According to LAK on r²SCAN geometries, an O atom (bonded to 3 In and 1 Ga; 3.33 Å from the defect) at interstitial H (charge -1; as a hydroxyl; nearest metals In at 2.6 Å, In at 2.6 Å, In at 2.7 Å, In at 2.7 Å and In at 3.1 Å) in amorphous indium gallium oxide with an atomic In:Ga ratio of 3:1 (remark: such values missed their lab check; a learned potential made the glass; metals trap two of the electrons, and in HSE06 such forms are almost never as stable as charge +1; includes a lasting rearrangement of the glass) has a nuclear quadrupole coupling constant C_Q of ¹⁷O of 1.94 MHz.
According to LAK on r²SCAN geometries, an O atom (bonded to 1 In and 2 Ga at 1.80 to 2.34 Å) in amorphous indium gallium oxide with an atomic In:Ga ratio of 1:5 (undefected host, quenched structure no. 3) (remark: such values missed their lab check; a learned potential made the glass) has a nuclear quadrupole coupling constant C_Q of ¹⁷O of 5.76 MHz.